compound	system	method	remark	result
the reaction CH3N(C)CH3* → CH3N(C)CH2* + H* on Co(0001)	-	rev-vdW-DF2	not checked against measurements	reaction energy (each species adsorbed separately) 0.46 eV
the reaction CHNH2* → CHNH* + H* on Al/Co-terminated CoAl(110)	-	RPBE//rev-vdW-DF2	not checked against measurements	reaction energy (each species adsorbed separately) -0.85 eV
cyclo[CH2CH2CH2CH2CHCH]_ads → cyclo[CH2CH2CH2CHCHCH]_ads + H_ads at the molybdenum (110) surface	-	rev-vdW-DF2	not checked against measurements	reaction energy (each species adsorbed separately) -0.54 eV
the reaction CH2C(CH2)C(CH2)CH2* → CH2C(CH)C(CH2)CH2* + H* on Ru/Si-terminated CsCl-type RuSi(110)	-	rev-vdW-DF2	not checked against measurements	reaction energy (each species adsorbed separately) 0.50 eV
the reaction CF3C(O)2CHC(O)CF(O)O* → CF3C(O)2CHCO* + OCFO* on Cu(111)	-	r²SCAN+rVV10//rev-vdW-DF2	not checked against measurements	reaction energy (each species adsorbed separately) -0.74 eV
Ge-terminated Si(001)-(2×1), clean apart from the reaction site, with Ge as the top atomic layer	reaction C(CH3)3* → H* + CH2C(CH3)2(g) (β-hydride elimination; the group's β H atom goes to a surface Ge atom that is two bonds from its site) at the two atoms of one dimer (Ge-C(CH3)3 and Ge-H), 2.36 nm² simulation cell	RPBE//r²SCAN+rVV10	not checked against measurements; a state with two lone dangling bonds may have a lower, spin-polarized form; its electronic state is in doubt	reaction energy (to the separated products) 1.11 eV; desorption energy of the gaseous product 0.21 eV
reaction Mo(N(CH3)2)3(NH)* → Mo(N(CH3)2)3* + NH* on Mo/N-terminated β-Mo2N(001)	-	optB88-vdW//rev-vdW-DF2	this method puts whole depositions too far uphill	reaction energy (each species adsorbed separately) -0.20 eV
dissociation of adsorbed C2H4 into CH2CH* and H* on Si-terminated C54 TiSi2(111)	-	RPBE//rev-vdW-DF2	not checked against measurements	reaction energy (each species adsorbed separately) 0.08 eV